Compound & Space group & Functional & Electrons outside the atoms per formula unit \\
\hline
orthorhombic Sc$_{3}$RhAg & Cmcm & r2SCAN & 0.18 \\
orthorhombic Y$_{7}$Ni$_{2}$Se$_{2}$ & Imm2 & r2SCAN & 0.14 \\
tetragonal Y$_{5}$Pt$_{2}$Sb & I4/mcm & r2SCAN & 0.18 \\